Computed values

r2SCAN predicts that tetragonal Zn4Ni5V [No. 123] has a ΔHf of -0.23 eV per atom. r2SCAN+rVV10 gives orthorhombic InY3S [No. 63] a resistivity × MFP, worst axis of 155 ×10⁻¹⁶ Ω m². r2SCAN predicts that monoclinic ZrHfCa2O6 [No. 14] has a calculated smallest same-k valence-to-conduction gap with SOC of 4.74 eV. r2SCAN predicts that TlBiW2O8 [C2/c] has a calculated bandgap of 3.02 eV. r2SCAN+rVV10 predicts that cubic GdAgCs2Br6 [No. 225] has a net spin moment of 0.70 μB/atom. r2SCAN predicts that hexagonal Ga3InSc5 [No. 193] has a plasma energy of 2.00 eV, a Fermi-surface rms average of vF of 2.15 ×10⁵ m/s, a product of resistivity and mean free path of 29.7 ×10⁻¹⁶ Ω m², a smallest principal plasma frequency of 1.77 eV, a maximum plasma energy ħω_p of 2.39 eV and a ρ × λ (best axis) of 20.5 ×10⁻¹⁶ Ω m². r2SCAN predicts that Ba2Pb3O8 [C2/m] has a B0 of 87 GPa. r2SCAN+U+rVV10 predicts that trigonal MnCd2I6 [No. 162] has an electron effective mass in the ab plane of 0.63 mₑ and a me* along c of 1.5 mₑ. r2SCAN predicts that monoclinic ordered Sr1.5Ca0.5Pt [No. 12] has an electric field gradient (EFG) Vzz at calcium nuclei of -0.41 ×10²¹ V/m², an asymmetry parameter of the electric field gradient at Ca of 0.18, a magnitude of CQ(Ca) of 0.409 MHz and a Ca NQR frequency ν_NQR (highest line) of 0.087 MHz. r2SCAN predicts that rhombohedral Ga2ZnMgCa4 [No. 166] has a resistivity × MFP, worst axis of 19.0 ×10⁻¹⁶ Ω m². r2SCAN predicts that tetragonal TaCsCl2F4 [No. 132] has a calculated bandgap of 4.73 eV. r2SCAN predicts that orthorhombic ZnBa3 [No. 62] has a number of interstitial electrons per formula unit of 0.17. r2SCAN+rVV10 predicts that Ba2CaS2I2 [I4/mmm] has a valence-band separation Ev1 − Ev2 of 0.00 eV. r2SCAN+rVV10 predicts that rhombohedral C2H3O3PPb [No. 148] has a band gap pressure coefficient of -138 meV/GPa, a calculated change in band gap per unit volumetric strain of 2.45 eV, a calculated V(∂Eg^dir/∂V) of 1.77 eV and a hydrostatic bulk modulus of 17.7 GPa. r2SCAN gives orthorhombic Au4Ag4Sr3 [No. 71] a DOS at EF with SOC of 0.32 per eV per atom. r2SCAN predicts that tetragonal Ga2AuPdCa [No. 119] has a hyperbolic bandwidth of 0.00 eV and an average interband contribution to Im(ε) in the 800–2500 nm range of 36.